HSEsol gives Ba2SrZr2TiO9 (#164) (with the lattice vectors of Ba2SrZr2PbO9) a theoretical energy band gap of 3.83 eV.

DFT-r2SCAN predicts that Ca2CdPSb (Cmc21) (-1% uniaxial strain along [100]) has a maximum distance from Ca to its first-shell neighbors of 3.604 angstrom and an average transverse strain of 0.316 %.

LDA (VWN) gives LuSiO (#166) (sheared by +3.38% between the [11-20] and [1-100] axes) a theoretical minimum vertical band gap of 0.967 eV.

DFT-PBEsol gives MgIn3 (#221) a Poisson's ratio ν_H in the Hill approximation of 0.418, a longitudinal wave velocity of the polycrystalline aggregate of 2.946 km s⁻¹, a transverse sound velocity v_t of the polycrystalline aggregate of 1.105 km s⁻¹ and an elastic Debye temperature θ_D of 129.5 K.

MEAM (force field) predicts that Co8Pt (#139) (uniaxial strain ε = -0.5% along [110]) has a volume per atom of 11.7 Å3/atom.

DFT-PBEsol gives Zn2SnPbW2O12 (P-3) a theoretical energy band gap of 1.45 eV.

HSE06+BSE predicts that NaPb4Ta3O12 (#229) has a refractive index n at 589 nm with electron-hole interaction of 2.669.

DFT-r2SCAN predicts that B2Al3N3P2 (R3m) has a spectral reflectance at 589 nm of 13.23 %, an index of refraction n for 589 nm light of 2.095, a k (589 nm) of 0.280, an index of refraction n for 193 nm light of 2.706 and a k (193 nm) of 1.853.

HISS predicts that DyPd2Pb (Fm-3m) has a theoretical energy band gap of 0.00 eV.

DFT-PBEsol predicts that LiHfRhGe (#216) has a lowest optical phonon frequency at Γ (imaginary shown as negative) of 172.7 cm⁻¹, an orientationally averaged electronic relative permittivity ε_r,∞ of 17.13, a directionally averaged long-wavelength refractive index of 4.139 and an optical anisotropy Δn (n_e − n_o) of 0.000.

HSE06+D3(BJ) gives C4H5NO4Se (#2) a theoretical minimum vertical band gap of 4.773 eV.

DFT-PBEsol gives Y4Co2Sn5 (C2/m) (-0.5% biaxial strain in the (010) plane) a near-Fermi-level density of states (DOS, window half-width ≈ 0.4 eV) of 0.654 states/eV per atom, an E_strained − E_unstrained of 0.507 meV/atom and an average in-plane stress (σ_xx + σ_yy)/2 (tensile > 0) of -0.770 GPa.